Simulation summary

Calculations on a complex of a vacancy on the yttrium sublattice and nitrogen replacing oxygen in bixbyite O₃Y₂ (charge -1, spin 1/2, on the Y site with 6 O at a mean 2.28 Å, about C1 symmetry, nucleus: Y with 6 O at 2.22 to 2.37 Å, 3.31 Å from the atom with the most spin) with PBEsol on HSE06 geometries (remark: this charge is never the stable one; the isotropic part lacks core polarization) yield an A_iso(⁸⁹Y) of -1.36 MHz and an Y-89 axial HFCC b (A∥ = a_iso + 2b) of -0.46 MHz.